According to DFT-r2SCAN, Pt$_3$In$_8$Ga (Pm$\bar{3}$m) has a reflection dip wavelength λ$_{dip}$ of 650 nm and a reflectance at the dip of 57 %.
At the DFT-r2SCAN level, V$_4$GaC$_2$As (P$\bar{6}$m2) shows a reflection dip wavelength λ$_{dip}$ of 650 nm and a reflectance at the dip of 52 %.
According to DFT-r2SCAN, Zr$_2$Au (I4/mmm) has a reflection dip wavelength λ$_{dip}$ of 520 nm and a reflectance at the dip of 55 %.
At the DFT-r2SCAN level, Eu$_2$PdSi$_3$ (P6/mmm) shows a reflection dip wavelength λ$_{dip}$ of 440 nm and a reflectance at the dip of 38 %.
According to DFT-r2SCAN, Pt$_2$TiSn (Cmcm) has a reflection dip wavelength λ$_{dip}$ of 400 nm and a reflectance at the dip of 49 %.
According to DFT-r2SCAN, BaAg$_4$ (Fmmm) has a reflection dip wavelength λ$_{dip}$ of 630 nm and a reflectance at the dip of 58 %.
According to DFT-r2SCAN, YAg$_2$Ga (P6$_3$/mmc) has a reflection dip wavelength λ$_{dip}$ of 690 nm and a reflectance at the dip of 33 %.
According to DFT-r2SCAN, NbZnGa (P4/nmm) has a reflection dip wavelength λ$_{dip}$ of 480 nm and a reflectance at the dip of 47 %.
According to DFT-r2SCAN, YNiPdIn (F$\bar{4}$3m) has a reflection dip wavelength λ$_{dip}$ of 400 nm and a reflectance at the dip of 20 %.
According to DFT-r2SCAN, Y$_4$MgRuCu$_2$ (R$\bar{3}$m) has a reflection dip wavelength λ$_{dip}$ of 400 nm and a reflectance at the dip of 42 %.
According to DFT-r2SCAN, BaAuAl$_2$ (Cmcm) has a reflection dip wavelength λ$_{dip}$ of 390 nm and a reflectance at the dip of 41 %.
At the DFT-r2SCAN level, La$_2$GeSi$_2$ (C2/m) shows a reflection dip wavelength λ$_{dip}$ of 420 nm and a reflectance at the dip of 44 %.
According to DFT-r2SCAN, BaN$_2$ (I4/mmm) has a reflection dip wavelength λ$_{dip}$ of 630 nm and a reflectance at the dip of 53 %.
At the DFT-r2SCAN level, Ho$_4$RhIn (F$\bar{4}$3m) shows a reflection dip wavelength λ$_{dip}$ of 610 nm and a reflectance at the dip of 45 %.
According to DFT-r2SCAN, YNi$_2$Ge$_2$ (P4/nmm) has a reflection dip wavelength λ$_{dip}$ of 410 nm and a reflectance at the dip of 36 %.
At the r²SCAN+rVV10 level, Hg2TeI (Ima2) shows a reflection dip wavelength λ$_{dip}$ of 610 nm and a reflectance at the dip of 32 %.